[SOGGA] As3 Ba2 Ni2 P1 V2 (space group C2, #5) (remark: doubtful: it includes the strain energy of another functional's geometry): formation energy referenced to the I-4m2 phases of BaVNiP2 and BaVNiAs2 = 1.283 meV atom⁻¹